First-principles data

* trigonal ordered In0.5Ga0.5Se0.5S0.5 in P3m1, No. 156: LDA formation energy -0.58 eV per atom
* NiSi (nickel monosilicide), (001) slab, ~11 Å thick: PBEsol lattice constant a 3.352 Å, lattice constant b 5.117 Å, mean distance to the nearest neighbour 2.260 Å, height between the outermost atoms 9.567 Å
* ScInSb4Se8Br2, two-dimensional crystal: rev-vdW-DF2 (remark: doubtful: it includes the strain energy of another functional's geometry) energy of mixing from InSb2Se4Br and ScSb2Se4Br as such sheets 8.713 meV/atom
* rhombohedral TlIn (11-20) in R-3m, No. 166, 5.2 Å thick layer: r2SCAN computed band gap 0.00 eV [experimental value: bulk TlIn (phase not stated): band gap = 0 eV (a metal, no gap)]
* In3Sb3Se4S2Te3, two-dimensional crystal: PET-MAD-S 1.6 (machine-learned potential) (remark: doubtful: the cell and its end members may not have kept one structure) energy of mixing from InSbSe2Te and InSbS2Te as such sheets 0.168 meV/atom
* SbVTe2Se2, sheet: PBEsol net magnetic moment 0.18 μB per atom
* Pb5S2Se2Te in R-3m: PBEsol formation energy -0.50 eV per atom
* zinc-blende GaN in F-43m, (110) surface, 4.8 Å film: PBE computed smallest direct gap 1.700 eV [experimental value: bulk GaN (zincblende, F-43m): band gap = 3.3 eV (low temperature)]
* trigonal Pb2SnSe3 in P-3m1, No. 164, neutral interstitial Li atom, vs. pure elements, 24 atoms/cell: MACE-MPA-0 (machine-learned potential) formation energy -0.61 eV
* Hf2RuNi in P4/mmm, (110) surface, 6.8 Å film: PBE density of states within about 0.2 eV of the Fermi level 0.764 states/eV per atom
* Nb2Mn, (0001) slab, ≈11-Å-thick layer, film plane {111} in the underlying cubic frame, outermost Nb exchanged for Ti: PBEsol (remark: doubtful) work function 3.28 eV
* orthorhombic LaLuO3 (lanthanum lutetium oxide) in Pnma, No. 62, (100) surface plane, 6.0 Å thick layer: PBE electron affinity 2.21 eV